Formula & Symmetry & Case & Functional & Result \\
\hline
ordered SnS$_{1.5}$Se$_{0.5}$ & Cm & +0.75% biaxial strain parallel to (100) & PBE+D3(BJ) & E$_{strain}$ 1.100 meV per atom; ⟨σ$_∥$⟩ (tension positive) 0.991 GPa \\
ZnN$_2$H$_4$S & P2$_1$ & - & PET-OMAD-S (machine-learned potential) & frequency of the lowest Γ-point optical mode (negative values denote imaginary frequencies) 74.57 cm-1 \\
TaVC$_2$ & I4$_1$/amd & - & PET-OMat-S (machine-learned potential) & stiffness matrix element C44 155.1 GPa; Hill-averaged Poisson ratio 0.246; speed of sound (longitudinal, polycrystalline) 7.189 km s⁻¹; isotropic aggregate V$_S$ 4.174 km s⁻¹; elastic Debye temperature θ$_D$ 634.5 K \\
defect chalcopyrite Ga$_2$HgS$_4$ & - & - & DFT (PBEsol) & total (electronic + ionic) dielectric constant 11.7 \\
ordered Hg$_{0.5}$Mg$_{0.5}$S & P3m1 & +1% axial strain in the [0001] direction & PBE0@PBE & calculated E$_g$^dir 2.346 eV \\
SnZrSr$_2$O$_6$ & I4/m & - & r2SCAN meta-GGA & formation energy -3.09 eV/atom \\
ordered NiSi$_{0.25}$Ge$_{0.75}$ & Pm & -2.4% biaxial strain parallel to (100) & r2SCAN meta-GGA & V/N 12.6 Å³/atom \\
CoBaSO & Cmcm & ferromagnetic (001) planes stacked antiferromagnetically & DFT (PBEsol) & V/N 18.2 Å³/atom \\
NbWTe₄ & Pmn2₁, no. 31 & - & PBE+D3(BJ) & near-Fermi-level density of states (DOS, window half-width ≈ 0.4 eV) 0.374 states/eV per atom \\
Hf4AlN3 & P63/mmc & +1.5% biaxial strain in the (0001) plane & PET-MAD-S 1.6 (machine-learned potential) & V/N 13.8 Å³/atom \\
high tridymite (SiO$_2$) & - & -2% biaxial strain parallel to (11$\bar{2}$0) & PBE+D3(BJ) & E$_{strain}$ 9.079 meV per atom; ⟨σ$_∥$⟩ (tension positive) -4.153 GPa \\
NiAs-type BiPd & - & keeping the PdTe lattice & vdW-DF-cx & near-Fermi-level density of states (DOS, window half-width ≈ 0.2 eV) 0.432 states/eV per atom; avg. Fermi velocity v$_F$ 8.902 10⁵ m/s \\